DFT results

formula & space group & case & functional & remark & result & expt. \\
\hline
VCr₂C₂ & Cmcm & - & r²SCAN+rVV10 & - & calculated density 6.24 g cm⁻³; signed distance to the hull of all other phases (positive above) 82 meV atom⁻¹; cohesive energy 5.76 eV/atom; Fermi-level density of states 0.61 per eV per atom & - \\
Hf₇Ge(CN₂)₁₆ & C2 & - & r²SCANh & - & theoretical SOC-corrected band gap 3.38 eV; calculated density 3.72 g cm⁻³; signed distance to the hull of all other phases (positive above) 67 meV atom⁻¹ & - \\
Mg₃MoO₆ & R3 & - & r²SCAN, at 300 K with vibrations & - & mean atomic volume at T = 300 K (r²SCAN, lattice vibrations included) 10.61 Å³/atom & - \\
Bi₅Zr₂O₁₂ & C2/m & - & r²SCAN+rVV10 & the magnetic order is undecided & net magnetization 0.05 μ_B/atom & - \\
Zr₆Cu₇Zn₁₆(211) surface & Fm3̄m & - & r2SCAN & - & surface formation energy 1.77 J/m2 & - \\
rocksalt zirconium(III) nitride(100) surface & Fm3̄m & - & r2SCAN & - & surface formation energy 1.59 J/m2 & - \\
PdGa & P213 & neutral Pd vacancy, Pd-rich & r2SCAN & - & formation energy 1.70 eV & - \\
CeCoAl(001) surface & C2/m & no spin & r2SCAN & - & surface formation energy 1.30 J/m2 & - \\
Ta₂Te₃ & C2/m & - & LDA & - & calculated density 9.94 g cm⁻³; signed distance to the hull of all other phases (positive above) -13 meV atom⁻¹; Fermi-level density of states 0.43 per eV per atom & - \\
In₄As₃P(211) surface & P4̄3m & - & r²SCAN+rVV10 & - & surface formation energy 0.94 J/m2 & - \\
calcium boride & Pm3̄m & - & r2SCAN & - & formation energy -0.48 eV/atom & formation enthalpy -28.6 kcal/mol (298 K) \\
Cu₂HgGeSe₂S₂ & C2 & - & r2SCAN & - & lowest energy change on exchanging the positions of two dissimilar atoms 0.28 eV & - \\
lead tetraborate(010) surface & Pmn2₁ & - & r2SCAN & - & surface formation energy 0.79 J/m2 & - \\
Rb₂MgO₂ & Ibam & - & r²SCAN+rVV10 & - & B_0 47 GPa & - \\
high-temperature germanium disulphide & - & vanadium at the Ge position & the study of a defect in HSE06 (with r²SCAN+rVV10's lattice and size correction) & - & HSE06 donor ionization energy 2.99 eV; HSE06 defect acceptor level above the VBM 1.93 eV; HSE06 energy separation between the deepest defect level and the nearest band edge 1.62 eV & - \\
BiZr2O2 & I4/mmm & (100) surface & r2SCAN & on (100), next to Zr & r2SCAN dissociative adsorption energy of H₂ (adjacent fragments) -1.31 eV & - \\